First-principles data

According to r²SCAN+D3(BJ), the (001) orthorhombic MoAl$_2$ surface [Cmcm, no. 63] (film thickness 11.0 Å) has a DOS within ~0.2 eV of E$_F$ of 0.560 states/eV per atom. According to r²SCAN+rVV10, the Si$_{As}$ defect (site 1 of 3) in rhombohedral ordered GaP$_{0.2}$As$_{0.6}$Sb$_{0.2}$ [R3m, no. 160] (1 of 12 replaced) (remark: doubtful: the moment doesn't fit the electron count, so bands are partly filled on this k-mesh) has a total spin moment m$_s$ of the cell of 0.555 μ_B and a maximum site-projected spin moment of 0.051 μ_B.